Task: estimate the PBEsol at r2SCAN's lattice result for a H_i-V_O pair in alpha-Al2O3 (space group R-3c) (defect charge -1, C1 point symmetry).
Answer: length of the shortest H–Al bond at the defect center 1.562 Å